{"compound": "surface reaction HCOOH* + I* ⟶ HCOO* + HI* on the Mo(111) slab", "method": "rev-vdW-DF2", "remark": "not checked against measurements", "reaction energy (each species adsorbed separately) [eV]": 1.36}
{"compound": "bond scission of adsorbed SiHCl that gives SiCl* and H* on tungsten (110)", "method": "RPBE//rev-vdW-DF2", "remark": "not checked against measurements", "reaction energy (each species adsorbed separately) [eV]": -0.49}
{"compound": "*CH3CCH → *CH3CC + *H on theta-CuAl2(001) (Al-terminated)", "method": "rev-vdW-DF2", "remark": "not checked against measurements; the surface itself rearranges", "reaction energy (each species adsorbed separately) [eV]": 0.93}
{"compound": "the reaction RhF6* + SiH3* → RhF5* + SiH3F* on Si-terminated MnP-type RhSi(011) (axes b < a < c)", "method": "rev-vdW-DF2", "remark": "this method puts whole depositions too far uphill", "reaction energy (each species adsorbed separately) [eV]": -1.80}
{"compound": "methylated amorphous SiO2 (a model of SiOCH), with 2.8 Si-CH3 and 1.4 OH per nm²", "system": "reaction O-H* + Hf(MeCp)2Me2 → O-Hf(MeCp)2Me* + CH4 (Hf(MeCp)2Me2 = dimethylbis(methylcyclopentadienyl)hafnium), 1.45 nm² cell", "method": "optB88-vdW//r2SCAN+rVV10", "remark": "not checked against measurements; one patch of a glass that a learned potential made; the slab may have a lower form", "reaction energy (from the separated reactants to the adsorbed products) [eV]": -3.06, "reaction energy (from the separated reactants to the separated products) [eV]": -2.84, "desorption energy of the gaseous product [eV]": 0.21}
{"compound": "F-covered monoclinic HfO2(-111), 18.3 F atoms/nm²", "system": "etch step *HfF5 + *O + HF(g) + HF(g) → *HfF5-F + *O-H + HF(g) (HF splitting its H-F bond over HfF5 and O, with a second HF as the proton's relay), 1.31 nm² surface cell", "method": "rev-vdW-DF2//r2SCAN+rVV10", "remark": "not checked against measurements; other bonds change too; the product isn't quite the equation's; the surface is metastable, as it has a lower form", "reaction energy (from the separated reactants to the separated products) [eV]": 0.30, "reaction energy (from the separated reactants to the adsorbed products, before desorption) [eV]": -0.13, "desorption energy of the gaseous product [eV]": 0.43}
{"compound": "reaction cyclo[C(CH2CH3)CH2CH2CHCH]* → EtCpH* + H* on Si-terminated NiSi2(111)", "system": "EtCpH: 1-ethylcyclopentadiene", "method": "RPBE//rev-vdW-DF2", "remark": "not checked against measurements", "reaction energy (each species adsorbed separately) [eV]": 0.45}
{"compound": "elementary step Si2H6_ads → 2 SiH3_ads at the Si-terminated tetragonal WSi2(112) surface", "method": "RPBE//rev-vdW-DF2", "remark": "not checked against measurements", "reaction energy (each species adsorbed separately) [eV]": -1.43}
{"compound": "otherwise clean 2×1-reconstructed Si(001) with one Ge atom at the closest like top site that shares no bond with the site", "system": "reaction SiH2Cl* → SiH2* + Cl* (decomposition of an adsorbed fragment; the group's Cl moves to a surface Si atom that is three or more bonds from its site, and its Si atom bonds to a surface Si atom that is two bonds from its site) at the two atoms of one dimer (Si-SiH2Cl and Si-Cl), 2.36 nm² surface cell", "method": "rev-vdW-DF2//r2SCAN+rVV10", "remark": "not checked against measurements; the path was followed in a higher electronic state", "reaction energy [eV]": -0.40}
{"compound": "SiH(ads) → H(ads) + Si(ads) on Rh(211) with 20.6 Si atoms per nm² preadsorbed", "system": "surface cell area 1.07 nm²", "method": "optB88-vdW//rev-vdW-DF2", "remark": "not checked against measurements; the surface itself rearranges; the layer rearranges into a lower form than its reference; an adsorbed state may be short-lived; the layer has a lower arrangement that the search missed", "reaction energy (each species adsorbed separately) [eV]": 0.18}
{"compound": "amorphous Al2O3 with 7.2 OH/nm²", "system": "reaction O-H* + Ru(EtCp)(NC4H4) → O-Ru(NC4H4)* + EtCpH (Ru(EtCp)(NC4H4) = (ethylcyclopentadienyl)(pyrrolyl)ruthenium), 1.11 nm² supercell", "method": "r2SCAN+rVV10", "remark": "not checked against measurements; one patch of a glass that a learned potential made; the slab has a lower form", "reaction energy (from the separated reactants to the adsorbed products) [eV]": 0.11, "reaction energy (from the separated reactants to the separated products) [eV]": 1.87, "reaction energy (from the separated reactants to the separated products, with the surface annealed) [eV]": 1.46, "desorption energy of the gaseous product [eV]": 1.76}
{"compound": "HCO* dissociation into CO* + H* on ScSi(010) (Sc/Si termination, c < a < b setting)", "method": "r2SCAN+rVV10//rev-vdW-DF2", "remark": "not checked against measurements; the program warned about an electronic state", "reaction energy (each species adsorbed separately) [eV]": 0.08}
{"compound": "the reaction SiClCH2CHCH2* → SiCH2CHCH2* + Cl* on Si-terminated PtSi(011) (axes b < a < c)", "method": "r2SCAN+rVV10//rev-vdW-DF2", "remark": "not checked against measurements", "reaction energy (each species adsorbed separately) [eV]": -0.25}
{"compound": "O2(a) → 2 O(a) over Cu(111)", "method": "rev-vdW-DF2", "remark": "not checked against measurements", "reaction energy (each species adsorbed separately) [eV]": -2.51}
{"compound": "Ge(111) surface with H termination", "system": "reaction H(g) + H* → H2(g) (abstraction by a radical) at a surface Ge atom, 1.25 nm² surface cell", "method": "HSE06-D3(BJ)//r2SCAN+rVV10 with a ωB97M-V cluster correction", "remark": "not checked against measurements", "reaction energy (from the separated reactants to the separated products) [eV]": -1.45, "reaction energy (from the separated reactants to the adsorbed products, before desorption) [eV]": -1.48, "desorption energy of the gaseous product [eV]": 0.03}
{"compound": "the reaction MoOCl* → MoO* + Cl* on Mo/N-terminated β-Mo2N(001)", "method": "optB88-vdW//rev-vdW-DF2", "remark": "this method puts whole depositions too far uphill", "reaction energy (each species adsorbed separately) [eV]": 0.89}
{"compound": "reaction Co(iPr-amd)* → Co* + iPr-amd* on Si-terminated CoSi2(111)", "system": "iPr-amd: N,N'-diisopropylacetamidinate", "method": "rev-vdW-DF2", "remark": "this method puts whole depositions too far uphill", "reaction energy (each species adsorbed separately) [eV]": 0.33}
{"compound": "(2×1)-reconstructed Si(100) carrying one H on every dimer atom", "system": "etch step (*Si)2(*SiH)SiH + Br2(g) → (*Si)2(*SiH)SiBr + HBr(g) (Br2 replacing H), 1.18 nm² surface cell", "method": "HSE06-D3(BJ)//r2SCAN+rVV10", "remark": "not checked against measurements; other bonds change too", "reaction energy (from the separated reactants to the separated products) [eV]": -2.02, "reaction energy (from the separated reactants to the adsorbed products, before desorption) [eV]": -2.28, "desorption energy of the gaseous product [eV]": 0.26}
{"compound": "Ta(CH3O)3(NH)* → Ta(CH3O)3N* + H* on the N-terminated ε-TaN(10-11) surface", "method": "rev-vdW-DF2", "remark": "this method puts whole depositions too far uphill", "reaction energy (each species adsorbed separately) [eV]": -0.85}
{"compound": "the reaction CH2C* + O* → CHC* + OH* on Co(0001)", "method": "RPBE//rev-vdW-DF2", "remark": "not checked against measurements", "reaction energy (each species adsorbed separately) [eV]": 0.22}
{"compound": "elementary step cyclo[CH(O)CH2CH2CHCHCH]* → 1,3-CHD* + O* over Ru(10-15)", "system": "chd: 1,3-cyclohexadiene", "method": "rev-vdW-DF2", "remark": "not checked against measurements", "reaction energy (each species adsorbed separately) [eV]": -1.32}
{"compound": "the reaction Ir(EtCp)(cod)* → Ir(cyclo[CCH2CH2CHCHCH2CH2CH])(EtCp)* + H* on Ir(111)", "system": "cod: 1,5-cyclooctadiene", "method": "RPBE//rev-vdW-DF2", "remark": "this method puts whole depositions too far uphill", "reaction energy (each species adsorbed separately) [eV]": -0.90}
{"compound": "HN(CH3)2 formation on Al/Ni-terminated NiAl(110) via Al(N(CH3)2) + H → Al + HN(CH3)2 (all species adsorbed)", "method": "rev-vdW-DF2", "remark": "this method puts whole depositions too far uphill", "reaction energy (each species adsorbed separately) [eV]": 0.62}
{"compound": "decomposition of adsorbed CCHCC to adsorbed CHC and adsorbed C2 on Al/Ir-terminated IrAl(110)", "method": "r2SCAN+rVV10//rev-vdW-DF2", "remark": "not checked against measurements", "reaction energy (each species adsorbed separately) [eV]": -0.38}